Simulation summary

compound & symmetry & theory & result \\
\hline
rhombohedral Ni$_{4}$CuZn$_{3}$ & R-3m, No. 166 & r²SCAN & permittivity at 633 nm (ε1) -8.9; permittivity at 633 nm (ε2) 15 \\
hexagonal Ca$_{3}$PtGa$_{3}$Ge$_{2}$ & P-62m, No. 189 & r²SCAN & colour CIELAB (L*) 80; colour CIELAB (a*) -5; colour CIELAB (b*) 2; colour CIELAB (C*) 5 \\
orthorhombic YO & Pmmn, No. 59 & r²SCAN & distance to the next valence band of its spin 0.69 eV \\
Tm4Ir7Ge6 & Im-3m & r²SCAN & formation energy -0.99 eV/atom \\
Zr8Sn2C3N3 & P-3m1 & r²SCAN & elastic constant (C11) 338 GPa; elastic constant (C12) 102 GPa; elastic constant (C13) 109 GPa; elastic constant (C33) 313 GPa; elastic constant (C44) 118 GPa; elastic constant (C14) 1.7 GPa \\
tetragonal Pd$_{12}$CuAu$_{3}$ & P4/mmm, No. 123 & r²SCAN & calculated band gap with spin-orbit coupling 0.00 eV \\
orthorhombic Au(O$_{2}$)F & C222$_{1}$, No. 20 & r²SCAN & r2SCAN gap without the coupling 1.01 eV \\
monoclinic Ag$_{2}$HgSiSe$_{2}$S$_{2}$ & C2, No. 5 & r²SCAN & field gradient Vzz (S) 9.76 ×10²¹ V/m²; field gradient's asymmetry (S) 0.73; quadrupole coupling size (S) 16.4 MHz; highest NQR line (S) 8.89 MHz \\
triclinic C$_{20}$H$_{26}$N$_{4}$ & P-1, No. 2 & r²SCAN+rVV10 & volume 8.3 Å³/atom \\
rhombohedral MnSc$_{3}$Se$_{6}$ & R3, No. 146 & r²SCAN & states at the Fermi level per eV per atom of its element (Mn 3d) 0.75; states at the Fermi level per eV per atom of its element (Sc 3d) 0.16; states at the Fermi level per eV per atom of its element (Se 4p) 0.43 \\
tetragonal Pd$_{9}$Ga$_{2}$Sb & P4/mmm, No. 123 & r²SCAN & absorption of a small sphere in water (400 to 700 nm) 12 μm²/μm³; absorption of a small sphere in water (700 to 1350 nm) 2.8 μm²/μm³ \\
hexagonal La$_{5}$Mg & P-62m, No. 189 & r²SCAN & volume 34.8 Å³/atom \\
hexagonal V$_{4}$GaC$_{2}$P & P-6m2, No. 187 & r²SCAN & formation energy -0.69 eV/atom \\
hexagonal YbRh$_{3}$B$_{2}$ & P6/mmm, No. 191 & r²SCAN & unscreened plasma energy of free electrons 2.94 eV; least unscreened plasma energy over polarisations 2.61 eV; lowest plasmon 13.28 eV; plasmonic quality −ε1/ε2 at 633 nm 0.03; sunlight absorbed by an opaque piece 47 %; daylight through a 10 nm film 28 % \\
orthorhombic LaHf$_{4}$N$_{6}$ & Cmcm, No. 63 & r²SCAN & volume 12.9 Å³/atom \\
tetragonal SrRhAlSi$_{2}$ & I-4m2, No. 119 & r²SCAN & unscreened plasma energy of free electrons 3.86 eV; least unscreened plasma energy over polarisations 2.82 eV; lowest plasmon 15.58 eV; sunlight absorbed by an opaque piece 49 %; daylight through a 10 nm film 27 %; width of hyperbolic range 0.00 eV \\